Crystal  Space group  System  Functional  Remark  Electron affinity [eV]  measured
orthorhombic barium trisulfide (BaS3)  Aea2, No. 41  (100) slab, film thickness 3.4 Å  hybrid DFT (HSE06)  -  2.58  -
BeO  F-43m  (110) surface, 10.8 Å film  HISS  -  0.88  BeO (P63mc): electron affinity = 1.5 eV
tetragonal In2AgAsSe2(100) surface  I-4m2, No. 119  film thickness 4.3 Å  GAM  -  4.31  -
monoclinic Au4BaAs2(010) surface  C2/m, No. 12  film thickness 13.2 Å  hybrid DFT (HSE06)  -  3.88  -
monoclinic Sn2CdI6  C2/m, No. 12  2D sheet, 2-layer  HSE12s  -  3.66  -
TeSe2  -  2D sheet  DFT (r2SCAN)  -  5.13  -
rhombohedral Pb2STe(11-20) surface  R3m, No. 160  film thickness 10.6 Å  DFT (LDA)  -  3.86  -
orthorhombic CaBa2S3(010) surface  Immm, No. 71  film thickness 12.3 Å  DFT (r2SCAN)  -  1.91  -
monoclinic Zn2SnMgO4(010) surface  Cm, No. 8  film thickness 8.4 Å  SG4  -  2.91  -
orthorhombic BiCuS2(010) surface  Fdd2, No. 43  film thickness 9.7 Å  DFT (r2SCAN)  doubtful: the cells may differ in a second way, such as a distortion that only some of them made, so their differences needn't come from the stated change  3.66  -
monoclinic BiSb3Te6(010) surface  P21/m, No. 11  film thickness 6.4 Å  DFT (PBEsol)  -  4.25  -
AuAlS2  P2/c  (110) surface, 15.7 Å film  hybrid DFT (HSE06)  -  4.99  -
M'-type gadolinium orthotantalate(010) surface  -  film thickness 10.9 Å  DFT (PBEsol)  -  4.09  -
SrO  -  (10-11) film, about 15 Å thick  DFT (LDA)  -  2.33  -
Bi3InSe6  Cmc21  (100) surface, 11.5 Å film  PBEsol+D3(BJ)  -  3.54  -
Hg2SeTe  I-42d  (110) surface, 9.0 Å film  DFT (LDA)  -  4.76  -
Pb2SnSTe2  P3m1  (11-20) surface, 8.8 Å film  r2SCAN+rVV10+SOC  -  3.87  -
monoclinic ScYO4(010) surface  Cm, No. 8  film thickness 5.3 Å  hybrid DFT (HSE06)  -  1.26  -
orthorhombic AgRbH2Br4(100) surface  I222, No. 23  film thickness 9.2 Å  HLE16  -  3.46  -
monoclinic Zn6S5Se(100) surface  C2, No. 5  film thickness 11.5 Å  DFT (LDA)  -  3.99  -
monoclinic Al3Ga2P5(100) surface  C2, No. 5  film thickness 8.6 Å  DFT (PBEsol)  -  4.68  -
magnesium tin nitride (MgSnN2)  -  (100)-oriented film, ~9 Å thick ({10-10} of the parent hexagonal lattice), outermost Sn replaced by Pb  DFT (PBEsol)  -  4.66  -
Ca2MgSe3  Immm  (100) surface, 8.1 Å film  PBEsol+D3(BJ)  -  3.23  -
monoclinic CuNa2F4(010) surface  P21/c, No. 14  film thickness 9.2 Å  DFT (LDA)  -  4.83  -